Calculated properties

GaAlSe3 in C2/m | rev-vdW-DF2 | volume: 24.7 Å³ per atom
MnNi2Zn intermetallic in No. 225 | r²SCAN+rVV10 | volume: 11.7 Å³ per atom